DFT results

monoclinic Sr3Zn4Si2 (space group C2/m)
functional: DFT (r2SCAN)
C46: -6.0 GPa